DFT results

formula & system & functional & remark & ΔE_pot(t = 341.86 fs) [eV] & ΔE_pot(t = 380.86 fs) [eV] \\
\hline
fluorinated monoclinic HfO2(001) with 7.6 bridging F per nm², then modified by replacing O with 2 F at 0.9 per nm² & recoil ejection of HfF from the surface, kick along the outward normal to the group HfF as a whole, which has 3 Hf-O and 3 Hf-F bonds to the surface and whose Hf lies 1.70 Å below the highest atom, 1.06 nm² cell at 0 K, one trajectory after a recoil of 16.03 eV & r2SCAN molecular dynamics & may be off, as the trajectory didn't conserve energy well & 10.29 & 10.12 \\